First-principles data

Formula, Symmetry, System, Method, Remark, Result
NbIrSn, F-43m, "gap: HSE06, wavelength: 365, period: 100, width: 30, height: 150", an index that was given by hand, with an index that was given by hand, WGP transmittance at 365 nm 58 %; thin-film refractive index (n) at λ = 365 nm 4.02; Im(ñ) of the film at 365 nm 2.49
Bi2SnS4, R-3m, "gap: HSE06, wavelength: 365, period: 100, width: 30, height: 150", an index that was given by hand, with an index that was given by hand, WGP transmittance at 365 nm 58 %; thin-film refractive index (n) at λ = 365 nm 4.03; Im(ñ) of the film at 365 nm 2.50
Ga2In4Sr3As6, P6_3mc, -, "Meep, on r²SCAN with the gap of HSE06", -, WGP transmittance at 365 nm 58 %
Mo3TiN4, Fmm2, -, "Meep, on r²SCAN", -, WGP transmittance at 365 nm 58 %